compound; symmetry; case; theory; remark; result
KAlS2; C2/c; (001) surface, 7.6 Å film; MS-PBEl; doubtful: it includes the strain energy of another functional's geometry; surface energy γ 0.49 J m⁻²
Zn2In3; -; film, in (100) orientation,, thickness ~11 Å, Mg replacing the outermost In atoms; LDA; -; mean density of states in a window of roughly ±0.2 eV centred on EF 0.432 states/eV per atom